Task: estimate the DD-r²SCAN result for Sb_Si in α-quartz silicon dioxide (in its lowest form at each charge) (remark: not checked against measurements).
Answer: defect relaxation volume for q = 0 16.0 Å3

Q: What does hybrid DFT (HSE06) give for Au_i in 4H-silicon carbide (in its lowest form at each charge) (remark: not checked against measurements)?
A: The ΔV_rel (q = +2, EF = EV) is 17.1 Å3, the V_rel (q = +2, EF = CBM) is 17.8 Å3, the rate of change of the formation energy with equibiaxial tensile strain in (001), charge +2, Fermi level at the top of the valence band is -484 meV/%, the strain derivative of the defect formation energy for uniaxial stress along [100] (tensile strain positive), charge state +2, EF at the VBM, minimum over defect orientations is -210 meV/% and the upper limit over orientations of the formation energy vs. tensile strain slope, uniaxial stress along [100], charge +2, Fermi energy at the valence band edge is -182 meV/%.

Q: What does DFT (r2SCAN) give for Mn_Ir in iridium in Fm-3m, cubic?
A: The relaxation volume in a 216-site supercell is -1.0 Å3, the separation between the defect atom and its nearest Ir neighbour is 2.71 Å, the QTAIM charge of the Mn defect atom is 1.01 e and the m_loc(Mn defect), sign relative to the total moment of the cell is 3.41 μ_B.

Q: What does DFT (r2SCAN) give for off-center H on the Ni site in nickel disilicide in Fm-3m, cubic (remark: the real crystal may never be dilute in its defects)?
A: The relaxation volume in a 192-site supercell is -1.1 Å3, the separation between the defect atom and its nearest Si neighbour is 1.66 Å, the Δr(H), displacement of the defect atom from the site centre is 1.04 Å and the QTAIM charge of the H defect atom is -0.71 e.